Calculated properties

Calculations on the (110) surface of MgZn₂O₃ (C222₁, No. 20) (8.6 Å slab) with SOGGA yield an ionization energy of 6.0 eV. Calculations on a (110) film of K2NiO2 (about 11 Å thick) with HSE06 hybrid DFT yield a largest spin moment on one atom of 1.460 μB. With rev-vdW-DF2, we obtain for Pt4Se6TeS (Cm) a density of states within about 0.4 eV of the Fermi level of 0.309 states/eV per atom and an energy of mixing from Pt2Se3Te and Pt2Se3S in the C2/m structure of 3.013 meV/atom. With r2SCAN meta-GGA, we obtain for a neutral Ge vacancy (V_{Ge}) (7-fold site) in Ru₃Ge₇ (Im-3m, No. 229) (40-atom host supercell) a density of states within about 0.4 eV of the Fermi level of 0.376 states/eV per atom. Calculations on the (11-20) surface of KHBr₂ (P6₃/mmc, No. 194) (5.1 Å slab) with vdW-DF-cx (remark: doubtful: it includes the strain energy of another functional's geometry) yield a surface energy of 0.2 J/m2. With HSE06 hybrid DFT, we obtain for the (010) surface of K₂Ni₃S₄ (Fddd, No. 70) (5.0 Å slab) a net magnetic moment of 0.2 μB/atom. Calculations on Ti₄Cu₃PtAl₈ (I4/mmm, No. 139) with MACE-MPA-0 (machine-learned potential) (remark: doubtful: it relaxed to a cell whose proportions differ from the given one's by over 8%) yield a bulk modulus of 134 GPa. With HISS, we obtain for the (11-20) surface of BaSrPd₂P₂ (P-3m1, No. 164) (4.1 Å slab) a calculated band gap of 0.0 eV. Calculations on the (110) surface of Ta₅W₄Al (P4/mmm, No. 123) (4.6 Å slab) with PET-OMat-S (machine-learned potential) yield a surface energy of 2.5 J/m2. With r2SCAN meta-GGA, we obtain for Sr₂Ag₃AlSn₄ (P-4m2, No. 115) a density of states within about 0.4 eV of the Fermi level of 0.256 states/eV per atom. With rVV10, we obtain for MnS₂O₆F₂ (P-3, No. 147) (remark: doubtful) a mean electron effective mass of 8.70 m_e. With HSE06 hybrid DFT, we obtain for the (11-20) surface of CsLuTe₂ (P6₃/mmc, No. 194) (6.6 Å slab) an ionization energy of 4.2 eV. With DFT (PBEsol), we obtain for the (010) surface of Sc₄N₂Se₃ (C2/m, No. 12) (3.7 Å slab) an electron affinity of 3.5 eV. With DFT-LDA, we obtain for a neutral Se-on-Cr antisite (Se_{Cr}) in CrSbSe (P2₁3, No. 198) (24-atom host supercell) (remark: doubtful: the moment doesn't fit the electron count, so bands are partly filled on this k-mesh) a net spin moment of the cell of 21.34 μB and a largest spin moment on one atom of 3.512 μB. With r2SCAN meta-GGA, we obtain for a neutral B vacancy (next to 1 As, 2 P and 1 Sb) in B4PAs2Sb (Cm) (48-atom cell) a mean outward shift of the defect site's first shell of neighbours of -0.041 Å and a largest shift of a host atom of 0.371 Å. Calculations on Sc₂As (P4/nmm, No. 129) with r2SCAN meta-GGA yield a lattice constant a of 3.993 Å, a lattice constant c of 7.486 Å, a density of 4.587 g/cm³, a mean distance to the nearest neighbour of 2.781 Å and a mean distance from Sc to its 5 nearest neighbours of 2.846 Å. Calculations on Cu₇GaAl₄ (P-1, No. 2) with DFT (PBEsol) yield a lowest optical phonon at the zone centre (negative if imaginary) of 100.6 cm⁻¹. With AM05, we obtain for Rh2Ni2AsP (P4mm) a density of states within about 0.4 eV of the Fermi level of 0.241 states/eV per atom. Calculations on La substituting for Sr (La_{Sr}) in Sr₂AsI (R-3m, No. 166) (1/14 substitution) with r2SCAN meta-GGA yield a lattice constant a of 4.592 Å, a lattice constant c of 23.41 Å, a mean distance from the doped site to its 3 nearest neighbours of 2.953 Å and a change in volume per atom of -1.540 %. With vdW-DF-cx, we obtain for the (100) surface of AlAsO₄ (Cmmm, No. 65) (15.0 Å slab) a work function of 7.7 eV. Calculations on Hf substituting for Zr (Hf_{Zr}) in Zr₂Ir₃PtSi₄ (C222, No. 21) (1/6 substitution) with r2SCAN meta-GGA yield a lattice constant a of 5.591 Å, a lattice constant b of 5.594 Å, a lattice constant c of 10.07 Å, a mean distance from the doped site to its 16 nearest neighbours of 3.109 Å and a change in volume per atom of -0.187 %. Calculations on Zr₄PtGa (P4/mcc, No. 124) with r2SCAN meta-GGA yield a calculated band gap of 0.0 eV. Calculations on MgY₂CoC (P4/mmm, No. 123) with r2SCAN meta-GGA yield a density of states within about 0.4 eV of the Fermi level of 0.546 states/eV per atom. Calculations on K₂HgSnTe₄ (I-42m, No. 121) with MACE-MPA-0 (machine-learned potential) yield a volume of 37 Å³/atom.